Crystal, Space group, Method, Cell volume per atom [Å³ per atom]
triclinic Cr3NiO6, "P-1, #2", r2SCAN+U, 9.7